Computed values

When HI on Ru(0001) is calculated with rev-vdW-DF2 (remark: some starts fell apart, so it may be short-lived), the adsorption zero-point energy difference, adsorbed minus free state is 0.02 eV, the q_Bader(ads) is 0.11 e, the adsorption-induced work function shift Δφ for a surface area of 1.02 nm² per adsorbate is -0.63 eV and the wavenumber of the stiffest harmonic adsorbate mode is 1884 1/cm. When AlI(ads) on Al-terminated CuAl2(001), θ phase is calculated with rev-vdW-DF2, the adsorption zero-point energy difference, adsorbed minus free state is 0.03 eV, the q_Bader(ads) is -0.30 e, the adsorption-induced work function shift Δφ for a surface area of 1.46 nm² per adsorbate is 0.24 eV and the wavenumber of the stiffest harmonic adsorbate mode is 249 1/cm. When Ir(CH2CHCHCH2)Cp adsorbed on Ir(111) is calculated with rev-vdW-DF2, the adsorption zero-point energy difference, adsorbed minus free state is -0.04 eV, the q_Bader(ads) is 0.42 e, the adsorption-induced work function shift Δφ for a surface area of 1.61 nm² per adsorbate is -1.71 eV and the wavenumber of the stiffest harmonic adsorbate mode is 3167 1/cm. When SiH3Cl adsorbed on tetragonal MoSi2(110) with mixed Mo/Si termination is calculated with rev-vdW-DF2, the adsorption zero-point energy difference, adsorbed minus free state is -0.01 eV, the q_Bader(ads) is -0.56 e, the adsorption-induced work function shift Δφ for a surface area of 1.25 nm² per adsorbate is 0.24 eV and the wavenumber of the stiffest harmonic adsorbate mode is 2125 1/cm. We ran rev-vdW-DF2 on Hf(N(CH3)2)4 adsorbed on Hf/N-terminated HfN(100) (remark: the program warned about an electronic state) and found that its adsorption zero-point energy difference, adsorbed minus free state is 0.09 eV, its q_Bader(ads) is -0.62 e, its adsorption-induced work function shift Δφ for a surface area of 1.54 nm² per adsorbate is -0.31 eV and its wavenumber of the stiffest harmonic adsorbate mode is 3051 1/cm. We ran rev-vdW-DF2 on HCN adsorbed on Si-terminated tetragonal WSi2(112) (remark: the surface itself rearranges) and found that its adsorption zero-point energy difference, adsorbed minus free state is 0.09 eV, its q_Bader(ads) is -2.13 e, its adsorption-induced work function shift Δφ for a surface area of 1.24 nm² per adsorbate is -0.17 eV and its wavenumber of the stiffest harmonic adsorbate mode is 3027 1/cm. We ran rev-vdW-DF2 on AlH2(acac) adsorbed on Al/Ni-terminated NiAl(110) (acac: acetylacetonate) and found that its adsorption zero-point energy difference, adsorbed minus free state is 0.01 eV, its q_Bader(ads) is 0.39 e, its adsorption-induced work function shift Δφ for a surface area of 0.94 nm² per adsorbate is -1.60 eV and its wavenumber of the stiffest harmonic adsorbate mode is 3118 1/cm. When SiF3I adsorbed on Si-terminated PtSi(011) (axes b < a < c) is calculated with rev-vdW-DF2, the adsorption zero-point energy difference, adsorbed minus free state is 0.02 eV, the q_Bader(ads) is -0.03 e, the adsorption-induced work function shift Δφ for a surface area of 1.58 nm² per adsorbate is -0.02 eV and the wavenumber of the stiffest harmonic adsorbate mode is 945 1/cm. We ran rev-vdW-DF2 on SiClF3 on the Ni/Si-terminated NiSi(010) surface (b < a < c setting) and found that its adsorption zero-point energy difference, adsorbed minus free state is 0.02 eV, its q_Bader(ads) is -0.06 e, its adsorption-induced work function shift Δφ for a surface area of 1.16 nm² per adsorbate is -0.02 eV and its wavenumber of the stiffest harmonic adsorbate mode is 962 1/cm. When H2 adsorbed on Co/Si-terminated CoSi(100) is calculated with rev-vdW-DF2, the adsorption zero-point energy difference, adsorbed minus free state is 0.13 eV, the q_Bader(ads) is -0.05 e, the adsorption-induced work function shift Δφ for a surface area of 1.17 nm² per adsorbate is -0.15 eV and the wavenumber of the stiffest harmonic adsorbate mode is 2663 1/cm. We ran rev-vdW-DF2 on NH3* on the Si-terminated RhSi(011) surface (MnP structure type, axes b < a < c) and found that its adsorption zero-point energy difference, adsorbed minus free state is 0.11 eV, its q_Bader(ads) is 0.01 e, its adsorption-induced work function shift Δφ for a surface area of 1.58 nm² per adsorbate is -0.76 eV and its wavenumber of the stiffest harmonic adsorbate mode is 3404 1/cm. When Ir(Me-amd)(CO)2 adsorbed on Al/Ir-terminated IrAl(110) (Me-amd: N,N'-dimethylacetamidinate) is calculated with rev-vdW-DF2, the adsorption zero-point energy difference, adsorbed minus free state is 0.04 eV, the q_Bader(ads) is -1.07 e, the adsorption-induced work function shift Δφ for a surface area of 1.79 nm² per adsorbate is -0.59 eV and the wavenumber of the stiffest harmonic adsorbate mode is 3086 1/cm. When AlH2F on W(110) is calculated with rev-vdW-DF2 (remark: some starts fell apart, so it may be short-lived), the adsorption zero-point energy difference, adsorbed minus free state is 0.05 eV, the q_Bader(ads) is -0.22 e, the adsorption-induced work function shift Δφ for a surface area of 1.14 nm² per adsorbate is 0.44 eV and the wavenumber of the stiffest harmonic adsorbate mode is 1576 1/cm. When RhF4 on Rh(111) is calculated with rev-vdW-DF2, the adsorption zero-point energy difference, adsorbed minus free state is 0 eV, the q_Bader(ads) is -1.29 e, the adsorption-induced work function shift Δφ for a surface area of 1.01 nm² per adsorbate is 0.46 eV and the wavenumber of the stiffest harmonic adsorbate mode is 434 1/cm. We ran rev-vdW-DF2 on adsorbed Al(N(CH3)2)F2 on the Al-terminated (110) facet of Al3Ta and found that its adsorption zero-point energy difference, adsorbed minus free state is 0.02 eV, its q_Bader(ads) is -0.84 e, its adsorption-induced work function shift Δφ for a surface area of 1.4 nm² per adsorbate is 0.00 eV and its wavenumber of the stiffest harmonic adsorbate mode is 2996 1/cm. When CH4* on Si-terminated IrSi(011) (setting with b < a < c) is calculated with rev-vdW-DF2, the adsorption zero-point energy difference, adsorbed minus free state is 0.02 eV, the q_Bader(ads) is -0.02 e, the adsorption-induced work function shift Δφ for a surface area of 1.57 nm² per adsorbate is -0.03 eV and the wavenumber of the stiffest harmonic adsorbate mode is 3050 1/cm. We ran rev-vdW-DF2 on Si2H6 adsorbate on the silicon-terminated (111) face of TiSi2 in the C54 structure (remark: some starts fell apart, so it may be short-lived) and found that its adsorption zero-point energy difference, adsorbed minus free state is -0.02 eV, its q_Bader(ads) is -0.43 e, its adsorption-induced work function shift Δφ for a surface area of 1.36 nm² per adsorbate is 0.05 eV and its wavenumber of the stiffest harmonic adsorbate mode is 2140 1/cm. We ran rev-vdW-DF2 on atomic F adsorbed on Si-terminated TaSi2(10-12) and found that its adsorption zero-point energy difference, adsorbed minus free state is 0.05 eV, its q_Bader(ads) is -0.87 e, its adsorption-induced work function shift Δφ for a surface area of 1.53 nm² per adsorbate is 0.24 eV and its wavenumber of the stiffest harmonic adsorbate mode is 599 1/cm. When CO adsorbed on Si-terminated NbSi2(10-12) is calculated with rev-vdW-DF2, the adsorption zero-point energy difference, adsorbed minus free state is 0.07 eV, the q_Bader(ads) is -0.37 e, the adsorption-induced work function shift Δφ for a surface area of 1.53 nm² per adsorbate is 0.05 eV and the wavenumber of the stiffest harmonic adsorbate mode is 1946 1/cm. When NO adsorbed on Ru/Si-terminated CsCl-type RuSi(110) is calculated with rev-vdW-DF2, the adsorption zero-point energy difference, adsorbed minus free state is 0.08 eV, the q_Bader(ads) is -0.27 e, the adsorption-induced work function shift Δφ for a surface area of 0.97 nm² per adsorbate is -0.08 eV and the wavenumber of the stiffest harmonic adsorbate mode is 1799 1/cm. We ran rev-vdW-DF2 on CH3C(CH3)O on Cu(111) and found that its adsorption zero-point energy difference, adsorbed minus free state is 0.02 eV, its q_Bader(ads) is -0.01 e, its adsorption-induced work function shift Δφ for a surface area of 0.9 nm² per adsorbate is -1.49 eV and its wavenumber of the stiffest harmonic adsorbate mode is 3062 1/cm. We ran rev-vdW-DF2 on SiI4* on the Ni-terminated δ-Ni2Si(100) surface (axes b < a < c) (remark: some starts fell apart, so it may be short-lived) and found that its adsorption zero-point energy difference, adsorbed minus free state is 0.01 eV, its q_Bader(ads) is 0.00 e, its adsorption-induced work function shift Δφ for a surface area of 1.05 nm² per adsorbate is -0.42 eV and its wavenumber of the stiffest harmonic adsorbate mode is 374 1/cm. We ran rev-vdW-DF2 on CH3CHO adsorbed on the Co/Si-terminated CoSi2(110) surface and found that its adsorption zero-point energy difference, adsorbed minus free state is 0.08 eV, its q_Bader(ads) is -1.36 e, its adsorption-induced work function shift Δφ for a surface area of 1.21 nm² per adsorbate is -0.16 eV and its wavenumber of the stiffest harmonic adsorbate mode is 3006 1/cm. We ran rev-vdW-DF2 on Ru(C6H6)(chd) adsorbed on Al-terminated RuAl(100) (chd: 1,3-cyclohexadiene) and found that its adsorption zero-point energy difference, adsorbed minus free state is 0 eV, its q_Bader(ads) is -0.13 e, its adsorption-induced work function shift Δφ for a surface area of 1.61 nm² per adsorbate is -0.35 eV and its wavenumber of the stiffest harmonic adsorbate mode is 3112 1/cm. We ran rev-vdW-DF2 on HCN bound to the Si-terminated (210) face of TiSi (unit cell with b < c < a) and found that its adsorption zero-point energy difference, adsorbed minus free state is 0.06 eV, its q_Bader(ads) is -2.01 e, its adsorption-induced work function shift Δφ for a surface area of 0.97 nm² per adsorbate is -0.15 eV and its wavenumber of the stiffest harmonic adsorbate mode is 2989 1/cm. When Ni(Me-amd)2 adsorbed on Si-terminated NiSi2(111) (Me-amd: N,N'-dimethylacetamidinate) is calculated with rev-vdW-DF2, the adsorption zero-point energy difference, adsorbed minus free state is 0.08 eV, the q_Bader(ads) is -1.17 e, the adsorption-induced work function shift Δφ for a surface area of 1.54 nm² per adsorbate is -1.39 eV and the wavenumber of the stiffest harmonic adsorbate mode is 3057 1/cm. We ran rev-vdW-DF2 on Mo(PhMe)2 adsorbed on Mo(110) and found that its adsorption zero-point energy difference, adsorbed minus free state is -0.15 eV, its q_Bader(ads) is -0.60 e, its adsorption-induced work function shift Δφ for a surface area of 1.75 nm² per adsorbate is -1.06 eV and its wavenumber of the stiffest harmonic adsorbate mode is 3095 1/cm. We ran rev-vdW-DF2 on CH3CH2CH2CH3 adsorbed on the Al/Sc-terminated Al3Sc(111) surface and found that its adsorption zero-point energy difference, adsorbed minus free state is 0 eV, its q_Bader(ads) is -0.10 e, its adsorption-induced work function shift Δφ for a surface area of 1.16 nm² per adsorbate is -0.32 eV and its wavenumber of the stiffest harmonic adsorbate mode is 3012 1/cm. We ran rev-vdW-DF2 on I_ad on the Al/Rh-terminated (110) facet of RhAl and found that its adsorption zero-point energy difference, adsorbed minus free state is 0.01 eV, its q_Bader(ads) is -0.30 e, its adsorption-induced work function shift Δφ for a surface area of 1.01 nm² per adsorbate is -0.10 eV and its wavenumber of the stiffest harmonic adsorbate mode is 114 1/cm.